[PET-MAD-S 1.6+D3(BJ) (machine-learned potential)] Y2ScInN4 [Cmmm], at a pressure of 2 GPa: volume = 13 Å^3/atom
[r²SCAN+rVV10] Cs2RbInI4 [P2/m] (remark: doubtful): harmonic mean of the directional hole effective masses = 1.374 mₑ
[r²SCAN0] Cd6SeTe5 [Pmm2]: calculated direct band gap = 2.288 eV
[DFT-PBEsol] LaNb2Ru3 [P4/mmm], biaxial ε∥ = +2.4%, (100) plane: frequency of the lowest Γ-point optical mode (negative values denote imaginary frequencies) = 53.38 cm⁻¹
[PET-OMAD-S (machine-learned potential)] Ca4SnPbTe6 [C2/m]: bulk modulus K = 39 GPa
[hybrid DFT (HSE06)] ordered MgS0.5Se0.5 [I-42d], (001) plane strained biaxially by -3%, remaining dimensions unchanged: calculated direct band gap = 4.338 eV
[DFT-PBEsol] TiMo3Si2C6 [P3m1]: frequency of the lowest Γ-point optical mode (negative values denote imaginary frequencies) = 44.35 cm⁻¹
[vdW-DF2] VNi [Cmmm]: E_form = -0.1 eV per atom